the reaction AlH2(CH2CHCH2)* → AlH2* + CH2CHCH2* on Al/Ir-terminated IrAl(110) | rev-vdW-DF2 (remark: the barrier may be far too high, as the path may not begin at the reactant's lowest pose; an earlier saddle may be higher) | aluminum-carbon distance in the activated complex (bond being broken): 3.52 Å | imaginary frequency of the transition state (magnitude, rigid slab): 106 cm^-1 | total net Bader charge of the adsorbed species in the TS geometry: -0.07 e | ZPVE correction to the forward barrier height: -0.02 eV
the reaction Al(CH3)Cl* → AlCl* + CH3* on Al-terminated RuAl(100) | rev-vdW-DF2 | aluminum-carbon distance in the activated complex (bond being broken): 2.77 Å | imaginary frequency of the transition state (magnitude, rigid slab): 59 cm^-1 | total net Bader charge of the adsorbed species in the TS geometry: -1.20 e | ZPVE correction to the forward barrier height: -0.05 eV